Q: What does r²SCAN0 give for CO2 (Pbcn) (at 1.5 GPa)?
A: The calculated bandgap is 9.55 eV.